* monoclinic ZrO2 (P21/c), Mg on Zr's site next to N on O's site, charge +3, on the O site with 3 Zr at 2.05 to 2.16 Å, atom: Mg with 6 O at 1.96 to 2.24 Å, part of the defect: PBEsol ΔSCF on r2SCAN geometries (remark: such values missed their lab check, which had only other elements; the frozen core may make Mg's shifts 10 to 20% too large) Mg 2p BE shift referenced to the magnesium-on-zirconium defect with charge -2 0.98 eV
* Cu2O (dicopper oxide) (Pn-3m), complex formed by a Cu vacancy and a Mg-for-Cu substitution, charge 0, atom: Mg with 4 O at 1.99 to 2.00 Å, part of the defect: PBEsol ΔSCF on r2SCAN geometries (remark: such values missed their lab check, which had only other elements; the frozen core may make Mg's shifts 10 to 20% too large) Mg 2p BE shift referenced to the magnesium-on-copper defect with charge +1 -0.80 eV